- amorphous InGaZnO4 (cooled at 270 K/ps), In atom (bonded to 6 O; 3.87 Å from the defect) at interstitial H (charge -1; as H on metal; nearest metals Ga at 1.8 Å, Zn at 1.8 Å, Zn at 2.0 Å, Ga at 2.7 Å and In at 3.5 Å): r2SCAN (remark: such values missed their lab check, which had only other elements; a learned potential made the glass; usually not the lowest form at this charge) indium-115 quadrupolar coupling C_Q 186 MHz, electric-field-gradient (EFG) asymmetry η 0.43